First-principles data

Compound; System; Theory; Remark; ¹⁷O quadrupole coupling C_Q (eQV_zz/h) [MHz]
a-InGaZnO₄ model prepared by cooling at 270 K/ps; O atom (bonded to 4 Zn at 1.91 to 2.08 Å), defect-free, quenched sample 2; LAK on r2SCAN geometries; "such values missed their lab check; a learned potential made the glass"; 2.74